DFT results

Compound & Symmetry & Method & net magnetic moment μ [Bohr magnetons per atom] \\
\hline
Ge4Se3S & Pmn21 & r²SCAN+rVV10 & 0.00 \\
Hf$_3$Mn$_2$Ga$_6$ & Pmmn, no. 59 & DFT (r2SCAN) & 0.00 \\
LuY3N4 & Cmmm & DFT (r2SCAN) & 0.00 \\
Al$_2$SiSe & I$\bar{4}$2d, no. 122 & rev-vdW-DF2 & 0.00 \\